Calculated properties

formula & space group & case & method & remark & result \\
\hline
B at the Σ27 (115)[1-10] symmetric tilt grain boundary in fcc Cu & - & 1.0 solute atoms per nm² & GGA-PBEsol & the same calculation in r2SCAN missed its lab check; may depend on the cell's size & segregation energy from its most stable site in bulk Cu (negative if bound) (most stable site) -1.04 eV \\
α-cristobalite SiO2(101) with 4.9 single silanols per nm² & - & Sb atom (in BrHOSb; bonded to O and Br, and to O of the surface) of the adsorbed product of the step O-SbBr2* + H2O → O-SbBr(OH)* + HBr (earlier: SbBr3 binds at O-H and loses Br as HBr), coverage 0.61 per nm² & r2SCAN on r2SCAN+rVV10 geometries & the product may have lower forms; less sure, as electrons probably drifted into a level that the hole pulls down & Bader charge of Sb (with the core hole, counting its charge) 2.13 e; adsorbate's gain of Bader electrons with the core hole (which overstates the charge transfer) 0.24 \\
Zn at the (21-31) twin boundary in hcp Ru & - & substituting for Ru, 3.21 solute atoms per nm² & LAK + Landauer transport & the same calculation in r2SCAN missed its lab check on pure metals' clean boundaries; may not be converged & specific resistance added to the clean boundary's 0.128 fΩ m²; specific resistance 0.906 fΩ m²; mean electron reflection probability 57.9 %; Landauer conductance per area 0.6388 ×10¹⁵ S/m² \\
breaking of the In-O bond in a cluster model of In$_2$O$_3$, InCl$_2$(H$_2$O)-OIn(OH)$_2$(H$_2$O), on reaction with HF in the aqueous phase & - & pathway with the entering group first bound to the metal, at 1 M etchant with 3 more explicit waters & B3LYP-D4/C-PCM & this method missed its lab check; the metal has fewer neighbors than in many solids, so may react far more easily than its film; the metal may hold too few waters; ωB97M-V's barriers on metals are below measured ones; forms with a further bridge, which can be much lower, were left out & Gibbs energy rise at 25 °C (between the two points that set ωB97M-V's barrier) 31.9 kJ/mol \\
decomposition of CH$_3$CH$_2$I* to C$_2$H$_5$* + I* on the (110) surface of molybdenum precovered with ethylbenzene at 1.7 molecules per square nanometer & - & 1.75 nm² cell, PhEt: ethylbenzene & harmonic transition-state theory on RPBE//rev-vdW-DF2 & a structure isn't fully relaxed; the search may have missed a lower arrangement of the layer & log10 of the forward rate constant in s⁻¹ (200 °C) 8.5; log10 of the forward rate constant in s⁻¹ (300 °C) 9.3; log10 of the forward rate constant in s⁻¹ (400 °C) 9.9; log10 of the backward rate constant in s⁻¹ (300 °C, per site at unit coverages) -4.6 \\
Cl_i in a-In-Zn-O (In:Zn = 1:1) & - & site average & HISS & a learned potential made the glass; not checked against measurements; a lower hop is often missed; one hop doesn't show how mobile it is & lowest single-hop barrier (charge -1, Cl moves to another place) 1.50 eV \\
gaseous Hf(NH2)3I & - & - & ωB97X-D3(BJ) & - & dipole moment 3.15 D \\
am-InGaZnO$_4$ & - & O atom (bonded to 1 In, 1 Ga and 1 Zn; 3.53 Å from the defect) at an O vacancy with one H 2.7 Å away (charge -1; as H on metal; the missing O was bonded to 1 In and 3 Zn; the metals nearest to the vacant site are In at 1.4 Å, Zn at 2.2 Å, Zn at 2.4 Å, Zn at 3.0 Å and In at 3.2 Å) & r²SCAN & such values missed their lab check; a learned potential made the glass; metals trap two of the electrons, and in HSE06 such forms are almost never as stable as charge +1; includes a lasting rearrangement of the glass & quadrupole coupling C_Q of ¹⁷O 4.00 MHz; field-gradient asymmetry η 0.58 \\
GaSb (gallium antimonide) & - & (V$_{\mathrm{Sb}}$ + Be$_{\mathrm{Ga}}$) complex, charge +2, C3v symmetry, atom: the defect's Be, with 3 Sb as neighbours & r²SCAN & - & on-site force constant (stiffest axis, with all other atoms held) 8.52 eV/Å²; on-site force constant (middle axis, with all other atoms held) 8.51 eV/Å²; on-site force constant (softest axis, with all other atoms held) 2.25 eV/Å² \\
cubic indium(III) oxide & - & (Mo$_{\mathrm{In}}$ + Mg$_{\mathrm{In}}$) complex, charge +1, spin 1/2, on the In site with 6 O at a mean 2.18 Å and the In site with 6 O at a mean 2.19 Å, about C1 symmetry, nucleus: Mo with 6 O at 1.81 to 2.20 Å, part of the defect and with the most spin & PBEsol on HSE06 geometries & - & net spin on the atom (in its Voronoi cell) 0.652 electrons \\
isolated Zr adatom on Rh(110) & - & - & transition-state theory on RPBE with PBEsol's prefactor & the same calculation in r2SCAN+rVV10 missed its lab check on barriers; the adatom is metastable, as it's lower once it enters or rearranges the surface & rate per path of hopping in the second easiest direction (25 °C) 9.2e-12 s⁻¹; rate per path of hopping in the second easiest direction (100 °C) 4.2e-07 s⁻¹; rate per path of hopping in the second easiest direction (250 °C) 0.084 s⁻¹; rate per path of hopping in the second easiest direction (400 °C) 73 s⁻¹ \\
diamond(001)-2×1 with H on all other surface sites & - & reaction H(g) + Cl* → HCl(g) (abstraction by a radical) at a surface C atom, H bonded to a neighbouring C, A = 1.01 nm² per cell & transition-state theory on ωB97M-V//r2SCAN+rVV10 & r2SCAN+rVV10 missed its lab check on barriers & log10 of the rate of crossing the barrier in s⁻¹ (from the gas at 1 Torr, per free site, 700 °C) 4.1; log10 of the rate of crossing the barrier in s⁻¹ (from the gas at 1 Torr, per free site, 900 °C) 4.4; log10 of the rate of crossing the barrier in s⁻¹ (from the gas at 1 Torr, per free site, 1100 °C) 4.6 \\
Mo-on-Si substitution near the interface between an amorphous SiO$_2$ overlayer and a MoS$_2$ monolayer & - & a-SiO$_2$ side, 3.1 Å from interface 2, site with 4 O nearest neighbors & r2SCAN+rVV10 & one site in one model; includes a wider rearrangement of the stack; the same calculation in HSE06 missed its lab check & transition level above valence band of monolayer MoS2 (+1/0) 0.35 eV \\
NiSi (nickel monosilicide) & Pnma, No. 62 & As–O complex, with As substituting for Si and O sitting off-center in the Ni vacancy,, MnP-type lattice, 96-site simulation cell, pair at r = 4.59 Å, nominal site separation 3.48 Å, coordination shells share no host atoms, 3 Si around O & RPBE on rescaled r2SCAN geometries & not checked against measurements; may include binding to the vacancy beside O & binding energy (positive if they attract) -0.026 eV \\
amorphous In-Ga-Zn oxide (In:Ga:Zn = 1:4:1) & - & O atom (bonded to 2 Ga and 1 Zn; 3.31 Å from the defect) at interstitial H (charge -1; as a hydroxyl; nearest metals Ga at 2.5 Å, Zn at 2.7 Å, In at 2.7 Å, Ga at 3.0 Å and In at 3.0 Å) & LAK on r2SCAN geometries & such values missed their lab check; a learned potential made the glass; it may ionize in a larger cell; metals trap two of the electrons, and in HSE06 such forms are almost never as stable as charge +1; includes a lasting rearrangement of the glass & quadrupole coupling C_Q of ¹⁷O 3.69 MHz \\
In-Ga-O in the amorphous phase (In:Ga at. ratio 2:1) & - & O atom (bonded to 2 In and 1 Ga at 1.92 to 2.13 Å) (the lower in coupling of 2 such), non-defective cell, melt-quench realization 3 & HSE06 on r2SCAN geometries & such values missed their lab check; a learned potential made the glass & quadrupole coupling C_Q of ¹⁷O 4.97 MHz \\
hydroxylated monoclinic HfO2(001), with 7.6 bridging OH per nm² & - & band of the antisymmetric Hf-O stretch of OH bonded to two Hf (mixed with the symmetric Hf-O stretch of OH bonded to two Hf; Hf-O stretch of OH bonded to two Hf; 2 modes per cell) at the reacting site after the step O-H* + O-HfCl3* → (O)2HfCl2* + HCl (earlier: HfCl4 binds at O-H and loses Cl as HCl; one surface proton had also moved), 1.1 nm² cell & rev-vdW-DF2 & not checked against measurements; the product may have lower forms; less sure, as it couples to atoms that were held & infrared intensity (per cell, field normal to the surface) 7.0 km/mol \\
one Ne atom on free-standing pristine monolayer InSe & - & trapped in its well within the hole & HSE06-D3(BJ) on r2SCAN+rVV10 geometries & - & theoretical gap between the filled and empty levels at Γ (in a periodic sheet of 64 atoms) 2.39 eV \\
the reaction Al(CH3O)(CH3)2* → Al(CH3)2* + CH3O* on Al-terminated D023-ZrAl3(110) & - & - & harmonic transition-state theory on optB88-vdW//rev-vdW-DF2 & the same calculation in rev-vdW-DF2 missed its lab check on barriers & log10 of the forward rate constant in s⁻¹ (200 °C) 6.9; log10 of the forward rate constant in s⁻¹ (300 °C) 7.9; log10 of the forward rate constant in s⁻¹ (400 °C) 8.6; log10 of the backward rate constant in s⁻¹ (300 °C, per site at unit coverages) 9.4; log10 of the reaction probability per collision from the gas (300 °C) 0.0 \\
reaction of AlH(CH$_3$O)(CH$_3$) with CH$_3$OH to form AlH(CH$_3$O)$_2$ and CH$_4$ in the gas phase & - & - & CCSD(T)//ωB97X-D3(BJ) & - & reaction enthalpy at 298 K -138.5 kJ/mol \\
Ga vacancy near the interface of coherently strained Al$_{0.25}$Ga$_{0.75}$N on GaN(0001) & - & interface 1: Ga-polar GaN(0001) against Al$_{0.25}$Ga$_{0.75}$N, site 6.2 Å into GaN with 4 N neighbours & HISS & one site in one model; shallow levels aren't counted; the defect moves or rebonds away from this site; a broken-symmetry spin state & stable charge with the Fermi level at the VBM of GaN 4 e; stable charge with the Fermi level at the CBM of GaN -3 e \\
beta-gallium(III) oxide & C2/m, No. 12 & (Ti$_{\mathrm{Ga}}$ + F$_{\mathrm{O}}$) complex, charge +1, spin 1/2, on the O site with 3 Ga at a mean 1.91 Å and the Ga site with 6 O at a mean 2.00 Å, about C1 symmetry, nucleus: Ga with 4 O at 1.83 to 1.86 Å, 3.34 Å from the atom with the most spin & r2SCAN on HSE06 geometries & the sign means little, as η is near 1 & quadrupole coupling eQVzz/h of ⁶⁹Ga 15.4 MHz \\
oxidation of the Ge-Ge bond of cluster-model germanium, GeH$_2$(GeH$_3$)-GeH$_3$, by H$_2$O$_2$ with added F⁻ in water & - & 1 mol dm⁻³ preassociated etchant, 3 further water molecules treated explicitly, oxidation in one elementary step & PBE0-D3(BJ)/SMD//B3LYP-D4 & this method missed its lab check; the change with temperature is unreliable; another saddle is lower in this method; ωB97M-V's barriers for Ge and SiGe are far above those from measured etch rates & log10 of the Eyring rate per bond in s⁻¹ (80 °C, 1 mol/L of preassociated etchant) -11.6 \\
monoclinic ZrO2 & P21/c & Ru on Zr's site, charge -3, spin 1/2, about C1 symmetry, nucleus: Ru with 4 O at 1.98 to 2.13 Å and 2 Zr at 2.68 to 2.79 Å, part of the defect and with the most spin & HSE & this charge is never the stable one & net spin on the atom (in its Voronoi cell) 0.928 electrons; net s spin on the atom (in its PAW sphere) 0.007 electrons; net p spin on the atom (in its PAW sphere) 0.003 electrons; net d spin on the atom (in its PAW sphere) 0.840 electrons \\